B3LYP-D4/C-PCM gives the second TS in the aqueous In-N bond-breaking reaction between HF and the InCl2(H2O)-NH2 cluster model of InN (3 further explicit waters, etchant at 1 mol/L, a path on which the metal first binds the new group; at this point: In-N breaks) an In–N(leaving group) distance of 3.038 angstrom and a magnitude of the unstable-mode frequency of 146 cm⁻¹.
B3LYP-D4/C-PCM predicts that the second TS in the aqueous In-N bond-breaking reaction between HCl and the In(OH)2(H2O)-NH2 cluster model of InN (3 further explicit waters, etchant at 1 mol/L, its parts already together, a path on which the metal first binds the new group; at this point: In-N breaks) has an In–N(leaving group) distance of 2.991 angstrom and a magnitude of the unstable-mode frequency of 161 cm⁻¹.